DFT results

We ran HSE06@PBE on the CsKS (110) surface [F4̄3m, #216] (10.9 Å thick) and found that its electron affinity is 1.2 eV.

We ran HSE06@PBE on the Ga₂AlP₃ (112̄0) surface [P3m1, #156] (7.7 Å thick) and found that its electron affinity is 4.0 eV.